CaGa<sub>2</sub>Te<sub>4</sub> (Cccm, orthorhombic)
functional: r2SCAN+rVV10
d<sub>NN</sub>(Ga–Te): 2.62 Å
d<sub>NN</sub>(Ca–Te): 3.35 Å